DFT results

Task: estimate the LDA result for CaPb2S3 in P-3m1.
Answer: formation energy -1.17 eV/atom

Task: estimate the r²SCAN+D3(BJ) result for C14H14N4Se4 in P-1.
Answer: formation energy 0.07 eV/atom

Q: What does PBEsol give for Hf3NiRh2 in P4/mmm?
A: The formation energy is -0.71 eV/atom.

Q: What does SevenNet-l3i5 (machine-learned potential) give for Ir2PtNi in P4/mmm?
A: The formation energy is 0.10 eV/atom.

Q: What does SevenNet-0+D3(BJ) (machine-learned potential) give for TaCl3Br in C2/m?
A: The formation energy is -1.40 eV/atom.

Task: estimate the WC result for GeC in P3m1 (remark: doubtful: it includes the strain energy of another functional's geometry).
Answer: formation energy 0.81 eV/atom

Task: estimate the HSE06 result for BeSiSb2 in Amm2 (remark: doubtful: the cell isn't fully relaxed).
Answer: formation energy 0.08 eV/atom

Task: estimate the RPA@r²SCAN result for Cs2TeO4 in I4/mmm (remark: doubtful: it includes the strain energy of another functional's geometry).
Answer: formation energy -1.50 eV/atom

Q: What does SCAN give for ZrAgPb in I4/mmm (remark: doubtful: it includes the strain energy of another functional's geometry)?
A: The formation energy is -0.19 eV/atom.

Q: What does r2SCAN give for TiMoAuAl5 in Pmm2?
A: The formation energy is -0.39 eV/atom.

Q: What does PBEsol give for BaFePtO6 in P-31c (FM ordering)?
A: The formation energy is -1.39 eV/atom.

Task: estimate the PET-OMAD-S (machine-learned potential) result for PbZn3Se3Te in Pmm2.
Answer: formation energy -0.47 eV/atom

Task: estimate the SevenNet-0 (machine-learned potential) result for CSe2 in P42/mnm (initial structure: P42/mnm) (remark: doubtful: it includes the strain energy of another functional's geometry).
Answer: formation energy 0.66 eV/atom

Task: estimate the LDA result for NiCuO6 in R-3 (remark: doubtful: it includes the strain energy of another functional's geometry).
Answer: formation energy -0.11 eV/atom

Task: estimate the AM05 result for La2S2Te in I4/mmm (remark: doubtful: it includes the strain energy of another functional's geometry).
Answer: formation energy -1.77 eV/atom

Q: What does PET-OMat-S (machine-learned potential) give for CsHgScCl6 in P312?
A: The formation energy is -1.79 eV/atom.